| Compound | Space group | Method | Real dielectric function ε1(633 nm) | Imaginary part of the dielectric constant at a wavelength of 633 nm |
|---|---|---|---|---|
| Y2RuGa | P4/mmm | DFT-r2SCAN | 2.7 | 16 |
| Ho6Zn23 | Fm-3m | DFT-r2SCAN | -4.3 | 25 |
| Sc2ZnSi2 | P4/mbm | DFT-r2SCAN | 6.0 | 18 |
| ZrTiSnC | P-3m1 | DFT-r2SCAN | 5.4 | 18 |
| SrCuGa4 | Cmcm | DFT-r2SCAN | -21 | 26 |
| BaEuCu2Sb2 | P-3m1 | r2SCAN+rVV10 | 17 | 20 |
| ScRuSn | P4/nmm | DFT-r2SCAN | 5.2 | 14 |
| TbRhZn | Pnma | DFT-r2SCAN | -0.88 | 23 |
| Y5SbTe4 | I4/mmm | r2SCAN+rVV10 | 0.80 | 4.6 |
| CuInTiSe3 | Cmcm | DFT-r2SCAN | 4.2 | 14 |
| LuB2C | Pbam | DFT-r2SCAN | -0.30 | 9.1 |
| Ti6Sn2P | P-62m | DFT-r2SCAN | -3.5 | 15 |
| La2Fe2O7 | Fd-3m | r2SCAN+U | 4.3 | 2.1 |
| Pu3Co | Cmcm | DFT-r2SCAN | -5.0 | 27 |
| Y3Mg3CuSn2 | P-62m | DFT-r2SCAN | -5.4 | 26 |
| MgIr3P2 | C2/m | DFT-r2SCAN | 8.7 | 19 |
| SrAu | Cmcm | DFT-r2SCAN | -4.8 | 6.1 |
| Y3Pd3Al8 | C2/m | DFT-r2SCAN | -3.6 | 22 |
| NiIr3B3 | R-3 | DFT-r2SCAN | -0.08 | 20 |
| ScNb2Al | P4/mmm | DFT-r2SCAN | -3.2 | 24 |
| ScPtZn3 | Pm-3m | DFT-r2SCAN | -4.8 | 14 |
| Rh4Sn3Te | Pm | DFT-r2SCAN | 5.3 | 23 |
| EuMgGa3 | I-4m2 | DFT-r2SCAN | 3.9 | 23 |
| Hf3TaAl2C2 | P3m1 | DFT-r2SCAN | 3.1 | 15 |
| La2PdSn8 | P4/mmm | DFT-r2SCAN | -16 | 22 |
| Ca4In5Ga2 | P2/m | DFT-r2SCAN | -12 | 16 |
| Sr2Ni4ZnAs3 | P-4m2 | DFT-r2SCAN | -6.2 | 14 |
| Sc2Rh5ZnGe2 | P4/mbm | DFT-r2SCAN | -1.3 | 19 |
| Sr3AlGe3 | C2/m | DFT-r2SCAN | 10 | 14 |
| ReOF3 | P42/mnm | r2SCAN+rVV10 | 0.59 | 0.52 |
| Nb4AuC2O | P-6m2 | DFT-r2SCAN | -5.4 | 21 |
| CaLaAg4 | Imm2 | DFT-r2SCAN | -8.8 | 11 |